Compound  Space group  Method  Remark  Result
TiGa2F8  C2/m  hybrid DFT (HSE06)  doubtful  CBM effective mass 3.15 m0
PdAlSn  R3m  DFT (PBEsol)  -  cell volume per atom 18.3 Å³/atom